r2SCAN+rVV10 gives the band of the torsion of OH bonded to Si (mixed with the bend of OH bonded to Hf; one mode per cell) at the reacting site after the step O-Hf(C5H5)2Cl* + H2O → O-Hf(C5H5)2(OH)* + HCl (earlier: HfCp2Cl2 binds at O-H and loses Cl as HCl) on hydroxylated (101) face of α-cristobalite SiO₂ with 4.9 OH nm⁻² present as single silanols (1.6 nm² cell) (remark: the product may have lower forms) a share of the named motion in the band of 71 %.